Simulation summary

Formula & Symmetry & System & Method & Remark & Result \\
\hline
beta-Si$_{3}$N$_{4}$ & P6$_{3}$/m & defect pair of a C-for-Si substitution and a Mg-for-Si substitution, charge -1, spin 1/2, about C1 symmetry, nucleus: Mg with 4 N at 1.94 to 2.02 Å, part of the defect, 3.24 Å from the atom with the most spin & DD-PBE0 on HSE06 geometries & - & ²⁵Mg NQCC 6.52 MHz; spin density integrated over the atom's Voronoi cell -0.002 electrons \\
MgO & - & defect pair of a Li-for-Mg substitution and a Li-for-Mg substitution, charge -1, spin 1/2, about C2v symmetry, nucleus: Mg with 6 O at 2.04 to 2.13 Å, 2.1 Å from the atom with the most spin, mean of 2 alike & PBEsol on HSE06 geometries & HSE06, which gave the structure, may spread the hole too far; the sign means little, as η is near 1 & ²⁵Mg NQCC 0.01 MHz \\
InP & - & defect pair of a Mg-for-In substitution and P on the In site, charge 0, spin 1/2, about C1 symmetry, nucleus: Mg with 4 P at 2.50 to 2.64 Å, part of the defect, 4.78 Å from the atom with the most spin & PBEsol on HSE06 geometries & - & ²⁵Mg NQCC 4.64 MHz; spin density integrated over the atom's Voronoi cell 0.002 electrons \\
C & Fd$\bar{3}$m & defect pair of substitutional Mg and substitutional S, charge +1, spin 1/2, about C3v symmetry, nucleus: Mg with 9 C at 1.82 to 2.24 Å and 1 S at 2.16 Å, part of the defect, 1.82 Å from the atom with the most spin & DFT-HSE06 & - & ²⁵Mg NQCC 24.6 MHz; asymmetry parameter η 0.00; spin density integrated over the atom's Voronoi cell 0.055 electrons; s-projected spin magnetization within the atom's PAW sphere 0.033 electrons; spin-up minus spin-down p occupation in the atom's PAW sphere 0.004 electrons; d contribution to the site's PAW-sphere spin magnetisation 0.014 electrons \\
GaAs & - & defect pair of a Mg-for-Ga substitution and an As vacancy, charge +1, spin 1/2, about C3v symmetry, nucleus: Mg with 3 As at 2.55 to 2.56 Å, part of the defect, 4.09 Å from the atom with the most spin & r2SCAN on HSE06 geometries & this charge is never the stable one; not fully relaxed & ²⁵Mg NQCC 16.6 MHz; spin density integrated over the atom's Voronoi cell 0.127 electrons \\
m-ZrO$_{2}$ & - & defect pair of a Mg-for-Zr substitution and an O vacancy, charge +1, spin 1/2, on the O site with 3 Zr at a mean 2.09 Å, about C1 symmetry, nucleus: Mg with 6 O at 2.06 to 2.19 Å, part of the defect, 2.19 Å from the atom with the most spin & r2SCAN on HSE06 geometries & this charge is never the stable one & ²⁵Mg NQCC -8.14 MHz; spin density integrated over the atom's Voronoi cell -0.003 electrons \\
h-BN & - & defect pair of a C-for-N substitution and a Mg-for-B substitution, at the measured lattice, charge +1, spin 1/2, about Cs symmetry, nucleus: Mg with 3 N at 2.01 to 2.10 Å and 1 C at 2.10 Å, part of the defect, 2.01 Å from the atom with the most spin & DD-PBE0 on HSE06 geometries & - & ²⁵Mg NQCC -13.4 MHz; spin density integrated over the atom's Voronoi cell 0.006 electrons \\
polar orthorhombic HfO$_{2}$ & Pca2$_{1}$ & defect pair of a Mg-for-Hf substitution and a Ta-for-Hf substitution, charge 0, spin 1/2, about C1 symmetry, nucleus: Mg with 7 O at 2.10 to 2.44 Å, part of the defect, 2.1 Å from the atom with the most spin & r2SCAN on HSE06 geometries & this charge is never the stable one; the electron may be partly the host's own & ²⁵Mg NQCC 8.64 MHz; spin density integrated over the atom's Voronoi cell -0.005 electrons \\
4H-SiC & P6$_{3}$mc & defect pair of C on the Si site and a Mg-for-Si substitution, 4H polytype, charge -1, spin 1/2, on the quasi-cubic site of Si and the quasi-cubic site of Si, about C1 symmetry, nucleus: Mg with 4 C at 2.07 to 2.26 Å, part of the defect, 2.26 Å from the atom with the most spin & DFT-HSE06 & - & ²⁵Mg NQCC 18.1 MHz; asymmetry parameter η 0.15; spin density integrated over the atom's Voronoi cell 0.057 electrons; s-projected spin magnetization within the atom's PAW sphere -0.001 electrons; spin-up minus spin-down p occupation in the atom's PAW sphere 0.015 electrons; d contribution to the site's PAW-sphere spin magnetisation 0.006 electrons \\
tetragonal SrTiO$_{3}$ & - & defect pair of a Mg-for-Ti substitution and a H interstitial defect, charge 0, spin 1/2, about C1 symmetry, nucleus: Mg with 6 O at 1.96 to 2.09 Å and 1 H at 2.00 Å, part of the defect, 2.05 Å from the atom with the most spin & PBEsol on HSE06 geometries & this charge is never the stable one; some of the distortion may be the host's own & ²⁵Mg NQCC -0.67 MHz; spin density integrated over the atom's Voronoi cell -0.003 electrons \\
ordered Hf$_{0.5}$Zr$_{0.5}$O$_{2}$ & Pc & defect pair of a Mg-for-Hf substitution and a W-for-Hf substitution, polar orthorhombic phase, Hf and Zr in alternate (001) planes, charge -2, spin 1, about C1 symmetry, nucleus: Mg with 6 O at 2.07 to 2.30 Å, part of the defect, 3.57 Å from the atom with the most spin & PBEsol on HSE06 geometries & the sign means little, as η is near 1 & ²⁵Mg NQCC -4.54 MHz \\
beta-Ga$_{2}$O$_{3}$ & C2/m & defect pair of a Fe-for-Ga substitution and a Mg-for-Ga substitution, charge +1, spin 3/2, on the Ga site with 6 O at a mean 2.00 Å and the Ga site with 6 O at a mean 2.00 Å, about C1 symmetry, nucleus: Mg with 6 O at 1.97 to 2.20 Å, part of the defect, 3.08 Å from the atom with the most spin & r2SCAN on HSE06 geometries & the ground state is unsure; the sign means little, as η is near 1 & ²⁵Mg NQCC 8.21 MHz \\
wurtzite GaN & P63mc & As on N's site next to Mg on Ga's site, charge 0, spin 1/2, about C3v symmetry, nucleus: Mg with 4 N at 1.99 to 2.46 Å and 1 As at 2.52 Å, part of the defect, 2.52 Å from the atom with the most spin & DD-PBE0 on HSE06 geometries & - & ²⁵Mg NQCC 21.3 MHz; spin density integrated over the atom's Voronoi cell 0.055 electrons \\
AlN & - & defect pair of a Mg-for-Al substitution and a Mg-for-Al substitution, charge 0, spin 1, about Cs symmetry, nucleus: Mg with 4 N at 1.97 to 2.29 Å, part of the defect, 2.02 Å from the atom with the most spin & DFT-HSE06 & - & ²⁵Mg NQCC 23.0 MHz; asymmetry parameter η 0.44; spin density integrated over the atom's Voronoi cell 0.029 electrons; s-projected spin magnetization within the atom's PAW sphere -0.005 electrons; spin-up minus spin-down p occupation in the atom's PAW sphere 0.007 electrons; d contribution to the site's PAW-sphere spin magnetisation 0.006 electrons \\